1. ScAgV2O7 (C2), [100] axis strained uniaxially by -0.8%: r²SCAN theoretical smallest direct gap 2.199 eV
2. IrCo3Ni (Imm2): MACE-MPA-0 (machine-learned potential) volume 11.9 Å³/atom
3. Nb3WSi2C6 (P3m1): MACE-MPA-0 (machine-learned potential) bulk modulus 170 GPa
4. RbAuF4 (P4/mmm), at 10 GPa: r2SCAN+D3(BJ) density of states within about 0.2 eV of the Fermi level 0.144 states/eV per atom
5. Nb2MoNi (P4/mmm): TPSS theoretical band gap 0.00 eV
6. C28H14Cl2N4 (P-1), +2.25% biaxial strain parallel to (001), zero out-of-plane strain: HSE06+D3(BJ) (remark: doubtful: the k-mesh, or the interpolation on it, may be too coarse) theoretical smallest direct gap 0.258 eV
7. Fe2YO (Imma): PBEsol volume 13.9 Å³/atom
8. In6Te2S (C2/m): LDA density of states within about 0.2 eV of the Fermi level 0.305 states/eV per atom
9. magnesium orthogermanate (Cmc2_1): HSE06 theoretical smallest direct gap 5.466 eV [experimental value: Mg2GeO4 (spinel, Fd-3m): optical gap = 5.1 eV (film, spectroscopic ellipsometry)]
10. Cs2RuI6 (Fm-3m), lattice fixed to that of Rb2RuI6: PBEsol+DMFT largest lasting moment of a d shell in the paramagnet 1.823 μB, largest instantaneous moment of a d shell 2.188 μB
11. SrYF5 (P4/mmm): PBEsol static dielectric constant 17.1
12. Mg2C3 (Pnnm): RPA@r2SCAN formation energy 0.04 eV/atom [experimental value: formation enthalpy = 79.5 kJ/mol (298 K)]